Computed values

Zr2Ni (space group I4/mcm), at 6 GPa by DFT-PBE → density of states within about 0.2 eV of the Fermi level 1.026 states/eV per atom
IrCuAl2 (space group P4/mmm), on the lattice of NiCuAl2 by WC → density of states within about 0.2 eV of the Fermi level 0.245 states/eV per atom, mean Fermi velocity 7.613 10⁵ m/s